Co8H (P-3m1); r²SCAN+DMFT at 600 K with a fixed double counting; light transmittance τ_v (metal film, thickness 10 nm, DMFT): 21 %; band gap in the paramagnetic state (DMFT optics): 0.0 eV; DMFT optical conductivity integrated up to 0.5 eV, normalized to the band-structure value: 74 %; DMFT-calculated linear absorption coefficient for 5000 nm light: 49.5 per μm; 5000 nm optical reflectivity within DMFT: 92 %; DMFT solar absorptance of a flat surface: 25.6 %
tetragonal LaAuSb2 (P4/nmm); r2SCAN meta-GGA; compression modulus: 70 GPa